Calculated properties

crystal & space group & functional & K$_0$ [GPa] \\
\hline
Pd$_3$AuBi$_6$Sb$_2$ & R$\bar{3}$ & SevenNet-0 (machine-learned potential) & 68 \\
NaLiMnI4 & I-4 & PET-OMat-S (machine-learned potential) & 6 \\